DFT results

Q: What does PBEsol+D3(BJ) give for a two-dimensional structure of MgI₂ (space group P3m1, no. 156) (thickness of 2 layers)?
A: The conduction-band effective mass is 0.73 m_e.